We ran DFT-r2SCAN on hexagonal K3TbSi2O7 in P63/mcm and found that its electron effective mass in the ab plane is 0.62 m0 and its effective electron mass in the c direction is 0.52 m0.
When rhombohedral Sr3SF3 in R-3 is calculated with DFT-r2SCAN, the electron effective mass in the ab plane is 1.6 m0 and the effective electron mass in the c direction is 2.0 m0.
When monoclinic Ho4O4(BO3)Cl in P21/c is calculated with DFT-r2SCAN, the electron effective mass along [010] is 2.2 m0, the effective mass mn* for electrons 4° away from the c axis is 9.6 m0 and the conduction-band effective mass 4° off the bc-plane normal is 18 m0.
We ran r²SCAN+U on orthorhombic ZnCr2PaO8 in F222 and found that its effective electron mass in the a direction is 8.7 m0, its electron effective mass along [010] is 15 m0 and its effective electron mass in the c direction is 32 m0.
When Na2PbBr4 in Cmmm is calculated with r²SCAN+rVV10, the effective electron mass in the c direction is 0.32 m0, the electron effective mass along [010] is 1.0 m0 and the effective electron mass in the a direction is 1.1 m0.
We ran r²SCAN+rVV10 on Ni(C2H8N2)(C2O4) in C2/m and found that its electron effective mass along [010] is 1.6 m0, its electron effective mass perpendicular to the ab plane is 1.7 m0 and its effective electron mass in the a direction is 2.9 m0.
We ran DFT-r2SCAN on Dy4GaSbS9 in Aea2 and found that its electron effective mass along [010] is 1.9 m0, its effective electron mass in the c direction is 2.7 m0 and its effective electron mass in the a direction is 7.9 m0.
We ran r²SCAN+rVV10 on monoclinic RbNa3Ag2Bi2 in Pm and found that its electron effective mass along [010] is 0.15 m0, its me* at 10° from [101] is 0.18 m0 and its effective electron mass m*e (∥ [10−1]) is 0.27 m0.
Experiment gives SnS (Pnma) an electron mass of 0.45 m_e (density-of-states, approximate) and an electron mass of 0.45 m_e (orthorhombic, density-of-states). We ran r²SCAN+rVV10 on orthorhombic tin(II) sulfide in Pnma and found that its effective electron mass in the c direction is 0.17 m0, its effective electron mass in the a direction is 0.20 m0 and its electron effective mass along [010] is 0.24 m0.
We ran r²SCAN+rVV10 on triclinic C18H30Cl2O2P2PtS2 in P-1 and found that its me* at 2° from [101] is 1.4 m0 and its me* at 21° from [1−1−1] is 7.6 m0.
We ran r²SCAN+rVV10 on monoclinic C18H10Br2N2O4 in P21/c and found that its electron effective mass along [010] is 2.2 m0.
We ran DFT-r2SCAN on hexagonal Sm3NiAlS7 in P63 and found that its electron effective mass in the ab plane is 6.5 m0 and its effective electron mass in the c direction is 4.1 m0.
When orthorhombic Mg2InSbN4 in Pmn21 is calculated with DFT-r2SCAN, the effective electron mass in the a direction is 0.17 m0, the effective electron mass in the c direction is 0.18 m0 and the electron effective mass along [010] is 0.20 m0.
When triclinic Li5Ni3Sn2O10 in P-1 is calculated with r²SCAN+U, the me* at 17° from [11−1] is 1.1 m0, the me* at 16° from [101] is 2.7 m0 and the electron effective mass at 31° from the normal to the ac plane is 33 m0.
When triclinic Na2CdFeCl6 in P1 is calculated with r²SCAN+U, the me* at 18° from [10−1] is 1.4 m0, the me* at 19° from b is 1.7 m0 and the me* at 5° from [1−11] is 44 m0.
When monoclinic C12H6O2S2 in P21/c is calculated with r²SCAN+rVV10, the effective mass mn* for electrons 2° away from the c axis is 7.6 m0, the electron effective mass along [010] is 10 m0 and the conduction-band effective mass 2° off the bc-plane normal is 29 m0.